- BaNb7O9 (P4/mmm): HSE12s N(E) within ~0.4 eV of EF 0.162 states/eV per atom
- MgAuP (P3m1), neutral P vacancy (7-fold site), 24-atom cell: DFT (r2SCAN) (remark: doubtful) N(E) within ~0.4 eV of EF 0.195 states/eV per atom
- Zr3TiWSi3 (P-6c2): hybrid DFT (HSE06) N(E) within ~0.4 eV of EF 0.461 states/eV per atom
- orthorhombic Al4CuNiCo2 (#38), point defect Cu_Ni⁰, 32-atom supercell: DFT-PBEsol N(E) within ~0.4 eV of EF 0.475 states/eV per atom
- trigonal In3Ni2 (#164), point defect Cr_In (11-fold site), substituted fraction x = 1/18: DFT-PBEsol N(E) within ~0.4 eV of EF 0.417 states/eV per atom, DOS spin polarization near EF 10.81 %, total spin magnetic moment of the cell 3.676 Bohr magnetons, largest local magnetic moment (spin contribution) 3.210 Bohr magnetons
- tetragonal Pd5TiSi (#123), point defect Pd_i⁰, 28-atom supercell: r2SCAN+SOC N(E) within ~0.4 eV of EF 0.333 states/eV per atom
- rhombohedral Nb9SeS8 (#160), dopants on nearby sites: SCAN+rVV10 N(E) within ~0.4 eV of EF 0.592 states/eV per atom
- Cs2PdAuO4 (Amm2), neutral Cs interstitial, 32-atom cell: hybrid DFT (HSE06) N(E) within ~0.4 eV of EF 0.330 states/eV per atom
- Nb2PtRh5 (Fmm2), close pair: MS-B86bl (remark: doubtful: the average over energy may be far from the value at the Fermi level itself, and can even change the other way) N(E) within ~0.4 eV of EF 0.546 states/eV per atom
- Ni2As (Fm-3m), Ga substituting for As, 6.25% Ga: HISS N(E) within ~0.4 eV of EF 0.562 states/eV per atom
- orthorhombic NbTi3Ge8 (#21), vanadium replacing Nb, substituted fraction x = 1/4: optB88-vdW N(E) within ~0.4 eV of EF 0.355 states/eV per atom
- tetragonal CuAgScY (#99): DFT (r2SCAN) N(E) within ~0.4 eV of EF 0.723 states/eV per atom
- monoclinic Pt2ScY (#11): TM N(E) within ~0.4 eV of EF 0.542 states/eV per atom
- hexagonal NiRh3Ru4 (#187), point defect Fe_Rh (next to 6 Rh and 6 Ru), 16.7% Fe doping: LDA (VWN) N(E) within ~0.4 eV of EF 1.201 states/eV per atom
- trigonal Ta2ScK3O9 (#164): DFT (r2SCAN) N(E) within ~0.4 eV of EF 0.557 states/eV per atom
- tetragonal BiInPt5 (#123): r2SCAN+SOC N(E) within ~0.4 eV of EF 0.372 states/eV per atom